First-principles data

HSE06 at r²SCAN's lattice gives N at an interstitial site adjacent to O at an interstitial site in 4H-silicon carbide (4H polytype, charge +1, Cs symmetry) a mean distance from N to 2 C neighbours (for the defect's N) of 1.458 Å and a bond length O-C (at the defect) of 1.437 Å.